| compound | space group | system | functional | D(E) averaged from about 0.4 eV below to about 0.4 eV above EF [states/eV per atom] |
|---|---|---|---|---|
| TiTaNbC₃ | P3̄m1 | ordered P3̄m1 structure with 33% unlike-atom pairs | GGA-PBE | 0.314 |